Computed values

Within r²SCAN, BaReH9 (space group Cmcm) is found to have a wavenumber ν̃ of the most intense IR line of 1881 1/cm, an integrated intensity of the strongest infrared absorption band of 1266 km/mol, a sum of IR intensities of 4831 km/mol and a frequency of the highest polar LO mode of 2137 1/cm.
BiN2F5 (space group Immm, orthorhombic) was studied in r²SCAN+rVV10 and r²SCAN, where its wavenumber ν̃ of the most intense IR line equals 437 1/cm, its integrated intensity of the strongest infrared absorption band equals 424 km/mol, its sum of IR intensities equals 1029 km/mol and its frequency of the highest polar LO mode equals 625 1/cm.
Sn2Zn2SbP3 (space group C2, monoclinic) was studied in r²SCAN+rVV10 and r²SCAN, where its wavenumber ν̃ of the most intense IR line equals 314 1/cm, its integrated intensity of the strongest infrared absorption band equals 550 km/mol, its sum of IR intensities equals 2116 km/mol and its frequency of the highest polar LO mode equals 347 1/cm.
V5MnO12 (space group C2, monoclinic) was studied in r²SCAN+U and HSE06, where its wavenumber ν̃ of the most intense IR line equals 666 1/cm, its integrated intensity of the strongest infrared absorption band equals 9167 km/mol, its sum of IR intensities equals 18567 km/mol and its frequency of the highest polar LO mode equals 946 1/cm.
Within r²SCAN+rVV10 and r²SCAN, Al2CaSr2As4 (space group C2/m, monoclinic) is found to have a wavenumber ν̃ of the most intense IR line of 266 1/cm, an integrated intensity of the strongest infrared absorption band of 566 km/mol, a sum of IR intensities of 3182 km/mol and a frequency of the highest polar LO mode of 395 1/cm.
Within r²SCAN, SnZnP2 (space group P-4m2, tetragonal) is found to have a wavenumber ν̃ of the most intense IR line of 313 1/cm, an integrated intensity of the strongest infrared absorption band of 527 km/mol, a sum of IR intensities of 1167 km/mol and a frequency of the highest polar LO mode of 352 1/cm.
Within r²SCAN+U and HSE06, CaCrC2O6 (space group P-1, triclinic) is found to have a wavenumber ν̃ of the most intense IR line of 1464 1/cm, an integrated intensity of the strongest infrared absorption band of 3148 km/mol, a sum of IR intensities of 7984 km/mol and a frequency of the highest polar LO mode of 1618 1/cm.
Within r²SCAN+rVV10 and r²SCAN, BiSb3Te6 (space group R3m, rhombohedral) is found to have a wavenumber ν̃ of the most intense IR line of 63 1/cm, an integrated intensity of the strongest infrared absorption band of 7316 km/mol, a sum of IR intensities of 8000 km/mol and a frequency of the highest polar LO mode of 171 1/cm.
BaZr(BO3)2 (space group R-3c) was studied in r²SCAN, where its wavenumber ν̃ of the most intense IR line equals 1232 1/cm, its integrated intensity of the strongest infrared absorption band equals 7118 km/mol, its sum of IR intensities equals 11291 km/mol and its frequency of the highest polar LO mode equals 1400 1/cm.
NiSeO4·H2O (space group C2/c, monoclinic) was studied in r²SCAN+U and HSE06, where its wavenumber ν̃ of the most intense IR line equals 3217 1/cm, its integrated intensity of the strongest infrared absorption band equals 3031 km/mol, its sum of IR intensities equals 7318 km/mol and its frequency of the highest polar LO mode equals 3300 1/cm.
Mo4ErNa5O16 (space group I41/a, tetragonal) was studied in r²SCAN, where its wavenumber ν̃ of the most intense IR line equals 768 1/cm, its integrated intensity of the strongest infrared absorption band equals 4723 km/mol, its sum of IR intensities equals 14957 km/mol and its frequency of the highest polar LO mode equals 950 1/cm.
Within r²SCAN, otavite (CdCO3) (space group R-3c, rhombohedral) is found to have a wavenumber ν̃ of the most intense IR line of 1398 1/cm, an integrated intensity of the strongest infrared absorption band of 3283 km/mol, a sum of IR intensities of 3908 km/mol and a frequency of the highest polar LO mode of 1546 1/cm.
Within r²SCAN, orthopyroxene ZnSiO3 is found to have a wavenumber ν̃ of the most intense IR line of 896 1/cm, an integrated intensity of the strongest infrared absorption band of 721 km/mol, a sum of IR intensities of 3463 km/mol and a frequency of the highest polar LO mode of 1137 1/cm.
MgCd2O3 (space group Cmc21) was studied in r²SCAN, where its wavenumber ν̃ of the most intense IR line equals 335 1/cm, its integrated intensity of the strongest infrared absorption band equals 605 km/mol, its sum of IR intensities equals 3085 km/mol and its frequency of the highest polar LO mode equals 601 1/cm.
Within r²SCAN+U and HSE06, Mo2CaO4 (space group Pmmn, orthorhombic) is found to have a wavenumber ν̃ of the most intense IR line of 437 1/cm, an integrated intensity of the strongest infrared absorption band of 1105 km/mol, a sum of IR intensities of 4518 km/mol and a frequency of the highest polar LO mode of 625 1/cm.
Within r²SCAN, TaHoBa2O6 (space group I4/m, tetragonal) is found to have a wavenumber ν̃ of the most intense IR line of 527 1/cm, an integrated intensity of the strongest infrared absorption band of 2749 km/mol, a sum of IR intensities of 11488 km/mol and a frequency of the highest polar LO mode of 690 1/cm.
TiK2F6 (space group P-3m1, trigonal) was studied in r²SCAN, where its wavenumber ν̃ of the most intense IR line equals 570 1/cm, its integrated intensity of the strongest infrared absorption band equals 1420 km/mol, its sum of IR intensities equals 2739 km/mol and its frequency of the highest polar LO mode equals 678 1/cm.
HgCN2 (space group P21/c) was studied in r²SCAN+rVV10 and r²SCAN, where its wavenumber ν̃ of the most intense IR line equals 2101 1/cm, its integrated intensity of the strongest infrared absorption band equals 3255 km/mol, its sum of IR intensities equals 4092 km/mol and its frequency of the highest polar LO mode equals 2204 1/cm.
BaSe2S (space group P-421m, tetragonal) was studied in r²SCAN+rVV10 and r²SCAN, where its wavenumber ν̃ of the most intense IR line equals 124 1/cm, its integrated intensity of the strongest infrared absorption band equals 173 km/mol, its sum of IR intensities equals 421 km/mol and its frequency of the highest polar LO mode equals 365 1/cm.
La3NSe3 (space group Pnma) was studied in r²SCAN+rVV10 and r²SCAN, where its wavenumber ν̃ of the most intense IR line equals 308 1/cm, its integrated intensity of the strongest infrared absorption band equals 1218 km/mol, its sum of IR intensities equals 5107 km/mol and its frequency of the highest polar LO mode equals 497 1/cm.
MoW2Se6 (space group P3m1, trigonal) was studied in r²SCAN+rVV10 and r²SCAN, where its wavenumber ν̃ of the most intense IR line equals 287 1/cm, its integrated intensity of the strongest infrared absorption band equals 85.2 km/mol, its sum of IR intensities equals 149 km/mol and its frequency of the highest polar LO mode equals 355 1/cm.
Zn4Se3S (space group R3m, rhombohedral) was studied in r²SCAN, where its wavenumber ν̃ of the most intense IR line equals 212 1/cm, its integrated intensity of the strongest infrared absorption band equals 407 km/mol, its sum of IR intensities equals 1623 km/mol and its frequency of the highest polar LO mode equals 329 1/cm.
Sr2BN2F (space group Pnma, orthorhombic) was studied in r²SCAN, where its wavenumber ν̃ of the most intense IR line equals 1728 1/cm, its integrated intensity of the strongest infrared absorption band equals 1215 km/mol, its sum of IR intensities equals 3747 km/mol and its frequency of the highest polar LO mode equals 1778 1/cm.
Ga2BaTe2S2 (space group Cccm, orthorhombic) was studied in r²SCAN+rVV10 and r²SCAN, where its wavenumber ν̃ of the most intense IR line equals 274 1/cm, its integrated intensity of the strongest infrared absorption band equals 824 km/mol, its sum of IR intensities equals 1908 km/mol and its frequency of the highest polar LO mode equals 352 1/cm.